Simulation summary

r2SCAN + SOC predicts that Ca4SbPO (I4mm) has a Seebeck coefficient S of the undoped material at 900 K of -231 μV/K.
r2SCAN meta-GGA predicts that monoclinic Ru2MgSr6O12 (C2/m) (300 K) has a cutoff frequency for 50% of the phonon heat transport of 53 cm^-1 and a cutoff frequency for 90% of the phonon heat transport of 246 cm^-1.